Within HSE06, Ni6GeSi2 (P-6) (remark: doubtful: it includes the strain energy of another functional's geometry) is found to have an energy of formation of -0.51 eV/atom. Within PET-OMat-S (machine-learned potential), tetragonal Ta2MoRh (#123) is found to have a lowest optical phonon at the zone centre (negative if imaginary) of 93.77 cm⁻¹. orthorhombic KRbO2 (#44) was studied in WC (remark: doubtful: it includes the strain energy of another functional's geometry), where its energy of formation equals -1.07 eV/atom. triclinic CsYIn2I4Br2 (#1) (+1% uniaxial strain along [001]) was studied in PET-OMat-S (machine-learned potential), where its volume equals 48.9 Å³/atom. Within PBEsol, VCrB2 (Amm2) (at 5 GPa) is found to have a density of states within about 0.2 eV of the Fermi level of 0.536 states/eV per atom and a mean Fermi velocity of 3.588 10⁵ m/s. Within r2SCAN+D3(BJ), orthorhombic carbon subsulfide (#64) (at 1 GPa) is found to have a lowest optical phonon at the zone centre (negative if imaginary) of 34.21 cm⁻¹. tetragonal Sr4AsBiO (#107) (on the lattice of Sr4PBiO) was studied in HSE06, where its calculated smallest direct gap equals 1.745 eV. tetragonal CdSiN2 (#122) (at 10 GPa) was studied in r2SCAN, where its lowest optical phonon at the zone centre (negative if imaginary) equals 133.5 cm⁻¹, its mean electronic relative permittivity equals 5.229, its long-wavelength refractive index (mean over directions) equals 2.287 and its birefringence (extraordinary less ordinary index) equals -0.060. tetragonal BaWSe4 (#88) was studied in PBEsol (remark: doubtful), where its mean electronic relative permittivity equals 7.638 and its long-wavelength refractive index (mean over directions) equals 2.764. Within r2SCAN+rVV10, tetragonal MgYIn2O (#123) (remark: doubtful: it includes the strain energy of another functional's geometry) is found to have an energy of mixing from MgY3O and MgIn3O in the Pm-3m structure of -306.3 meV/atom. Within SCAN0, triclinic CsRbHOBr (#1) (on the lattice of CsRbHOCl) is found to have a calculated smallest direct gap of 5.899 eV. AlNbO4 (Cmmm) was studied in MVS, where its calculated smallest direct gap equals 2.104 eV. Within PET-OMAD-S (machine-learned potential), BeCdSn2As4 (I-4) (remark: without LO-TO splitting) is found to have a top optical phonon of 490 cm-1. Within r2SCAN+D3(BJ), 3R-molybdenum disulfide (#160) is found to have a lowest optical phonon at the zone centre (negative if imaginary) of 289.3 cm⁻¹. monoclinic Ca2ZrGeN4 (#10) (at 4 GPa) was studied in HISS, where its calculated band gap equals 2.30 eV. tetragonal Ta2Si3C4Ge (#119) (-1.5% biaxial strain in the (110) plane) was studied in LDA, where its density of states within about 0.2 eV of the Fermi level equals 0.531 states/eV per atom.